Calculated properties

W7Ta (space group #115), H_{i}× center, 32-atom supercell by r2SCAN meta-GGA -> density of states within about 0.4 eV of the Fermi energy 0.430 states/eV per atom